Simulation summary

[r2SCAN+rVV10] isolated W adatom on Mo(110) with 25% Ta in the top layer (remark: the added element's arrangement is assumed): distance to the nearest Mo atom (at its lowest site) = 2.42 Å, height above the clean surface's outermost atom (at its lowest site) = 1.74 Å, Bader charge (at its lowest site) = -0.27 e, magnitude of its Hirshfeld spin moment (at its lowest site) = 0.00 μB
[B3LYP-D4/C-PCM] the second transition state in the aqueous cleavage of the Si-N bond of Si(OSiH3)2(NH2)-NHSiH3 (a cluster model of silicon oxynitride) by water (helped by NH3), 3 further explicit waters, etchant at 1 mol/L, associative path; at this point: H transfer: Si-N distance (bond to the leaving group) = 1.734 Å, magnitude of the imaginary frequency = 1075 cm-1
[r²SCAN] InP, complex formed by a nitrogen atom occupying a phosphorus lattice site and a missing phosphorus atom, charge +3 (remark: such values missed their lab check, which had only other elements; one k-point can split like atoms by about 0.3 eV): initial-state In 3d binding-energy shift from the perfect crystal (one atom 1.7 Å from the defect's centre) = 1.50 eV, initial-state In 3d binding-energy shift from the perfect crystal (mean over 2 atoms 3.1 Å from the defect's centre) = 0.93 eV, initial-state P 2p binding-energy shift from the perfect crystal (mean over 3 atoms 3.5 Å from the defect's centre) = 0.86 eV, initial-state In 3d binding-energy shift from the perfect crystal (mean over 2 atoms 3.8 Å from the defect's centre) = 1.27 eV, initial-state In 3d binding-energy shift from the perfect crystal (one atom 4.2 Å from the defect's centre) = 0.76 eV, initial-state P 2p binding-energy shift from the perfect crystal (mean over 2 atoms 4.6 Å from the defect's centre) = 0.56 eV
[r2SCAN+rVV10] otherwise clean Si(001)-(2×1) with rebonded SB step edges, reaction CH3* + H* → CH4(g) (recombinative desorption) at two neighbouring rebonded atoms at a step's foot (Ge-CH3 and Ge-H), 4.73 nm² cell (remark: not checked against measurements; a structure isn't fully relaxed; the steps were kept buckled, though a level form with spins is lower in some methods): reaction energy (to the adsorbed products, before desorption) = 1.11 eV
[LC-ωPBE-D3(BJ)/SMD//B3LYP-D4] the aqueous cleavage of the Si-N bond of Si(CH3)3-NHSiH3 (a cluster model of SiCN) by water (helped by NH3), 3 further explicit waters, etchant at 1 mol/L, associative path (remark: this method missed its lab check; in ωB97M-V/SMD it lies below a neighboring minimum, so is no barrier from that side): Gibbs energy of the second transition state relative to the separated reactants (Si-N breaks and H transfer, 25 °C) = 104.1 kJ/mol
[RPBE on rescaled r2SCAN geometries] additional C atom in a-Ir45Ta55, in one cell, at the highest saddle of the easiest endless path, with nearby atoms Ir 1.99, Ta 2.07, Ta 2.22, Ta 2.24, Ta 2.45 Å away, without zero-point energy (remark: not checked against measurements; for H in metallic glasses such barriers are mostly above the measured ones; a learned potential made the glass): activation energy of permeation (per atom, from diamond) = 1.02 eV, activation energy of diffusion = 1.87 eV
[harmonic transition-state theory on rev-vdW-DF2] TaCl5* → TaCl4* + Cl* on the Si-terminated TaSi2(10-12) surface with 3.9 N(CH3)2/nm² preadsorbed, 1.53 nm² cell (remark: this method missed its lab check on clean surfaces' barriers; the layer rearranges into a higher form than its reference, and a lower one may exist; the barrier may be far too high, as the top wasn't joined to the reactant; no saddle, as the path falls straight to the products; may be too fast, as any rise to the separated fragments isn't counted): log10 of the forward rate constant in s⁻¹ (200 °C) = -2.1, log10 of the forward rate constant in s⁻¹ (300 °C) = 0.2, log10 of the forward rate constant in s⁻¹ (400 °C) = 1.8, log10 of the reaction probability per collision from the gas (300 °C, if the layer doesn't block it) = -11.1
[DD-r2SCAN + one-dimensional multiphonon theory with HSE06 coupling] GaN, complex formed by a beryllium atom occupying a gallium lattice site and a magnesium atom occupying a gallium lattice site, net spin 1 μB at charge +1 and 0 μB at charge 0 (remark: one charge is never the lowest (negative U); the spin is unsure; from an extrapolated curve; such values missed their lab check badly, and real capture can be far faster): direct multiphonon capture cross-section at 300 K (hole capture at charge 0) = 1.2e-15 cm²
[RPBE] Hf at the coincidence interface between Ru(0001) and β-Si3N4(0001), one solute atom per 1.58 nm², matched at 25:3 surface cells, rotated by 30°, Si3N4 strained by 2.6% and 2.6% (remark: not checked against measurements; an idealized interface, with no sites tried inside the Si3N4): segregation energy from a substitutional site in bulk Ru (negative if bound) (most stable site) = -1.55 eV
[harmonic transition-state theory on RPBE//rev-vdW-DF2] reaction Al(dmap)(CH3)* → Al(dmap)* + CH3* on Al/Ni-terminated NiAl(110) precovered with 3.2 Al(CH3) per nm², 0.94 nm² cell, dmap: 1-dimethylamino-2-propoxide: log10 of the forward rate constant in s⁻¹ (200 °C) = 4.6, log10 of the forward rate constant in s⁻¹ (300 °C) = 6.1, log10 of the forward rate constant in s⁻¹ (400 °C) = 7.2, log10 of the backward rate constant in s⁻¹ (300 °C, per site at unit coverages) = 10.3
[r²SCAN] polar orthorhombic (Pca21) HfO2 with Mg on 6.25% of the cation sites and Mo on 6.25% of the cation sites, stress-free, one quasi-random Hf28Mg2Mo2O64 cell, single domain, axis 1 the long one and 3 along the polarization as counted from fluorite (remark: not checked against measurements): piezoelectric constant e33 = -1.53 C/m², piezoelectric constant e31 = -2.80 C/m², piezoelectric constant e32 = -1.71 C/m², piezoelectric constant e15 = -0.44 C/m², piezoelectric constant e24 = 0.65 C/m²
[LC-ωPBE-D3(BJ)/SMD//B3LYP-D4] aqueous reaction with reactants SiHF(SiH3)2 and HOCl and products HCl and SiF(OH)(SiH3)2, undissociated molecules at 1 mol/L in pure water, no explicit solvent (remark: checked against only a few measurements): Gibbs energy of reaction at 25 °C = -352.1 kJ/mol
[r²SCAN] Al3Hf (I4/mmm), free-standing 0.66 nm thick (001) film, D022 structure, 3 atomic layers, both faces Al-terminated, 300 K, current along [110] (remark: not checked against measurements): ballistic conductance per width = 5.14 G₀/nm, ballistic conductance per cross-sectional area = 0.600 ×10¹⁵ S/m², ratio to the bulk's ballistic conductance per area = 1.29, ratio to the bulk's conductivity (at the same constant relaxation time) = 0.913
[r2SCAN with semicore states] In-Ga-Zn oxide (amorphous, 3:2:1 metal atomic ratio), Zn atom (bonded to 5 O at 1.92 to 2.32 Å), defect-free, quenched sample 4 (remark: such values missed their lab check; a learned potential made the glass): quadrupole coupling C_Q of ⁶⁷Zn = -11.2 MHz
[HSE06 ΔSCF on r2SCAN+rVV10 geometries] hydroxylated monoclinic ZrO2(-111), with 4.5 bridging OH per nm², C atom (bonded to 2 H, C and Ga; C-C 1.52 Å, C-Ga 2.03 Å) of intact adsorbed GaEt3, coverage 0.75 per nm² (remark: its lab check passed, but had no case like this; a bond of the surface opens): core-level C 1s binding energy (from the vacuum level of the adsorbate-free surface, calibrated to one measured line) = 288.39 eV
[rev-vdW-DF2] clean copper (100) surface, ordered monolayer of the thiol C11H22S (R-SH → RS* + ½ H2, R = undec-10-enyl) (remark: not checked against measurements; without the metal adatoms that real thiolates bind; a small difference, which magnifies errors): reaction energy per added molecule (on going from 3.94 to 4.51 per nm², negative if favourable) = -2.2 eV, reaction energy per added molecule (on going from 4.51 to 5.26 per nm², negative if favourable) = -2.1 eV